First-principles data

Crystal, Symmetry, Case, Theory, Volume [Å³ per atom]
SrAg2GeS3Se, No. 4, -, DFT-PBEsol, 22.5
C7H4BrNS, P21, at 3 GPa, rVV10, 10.7